First-principles data

DFT-PBEsol run on Ba2IrCuO6 (space group I4/m), (100) in-plane biaxial strain of +2% (remark: doubtful: a missing or small moment may come from starting with too little spin, or none) finished: magnetization M = 0.00 μB/atom
SevenNet-l3i5 (machine-learned potential) run on ZnCu3O4 (space group Pm-3n) finished: bulk modulus K = 175 GPa
TASK run on YScCu2O4 (space group P-3m1), (0001) in-plane biaxial strain of -2.4% finished: CBM effective mass = 0.96 m₀
rMS-RPBEl run on Ti3InO (space group Cmcm) finished: computed band gap = 0.00 eV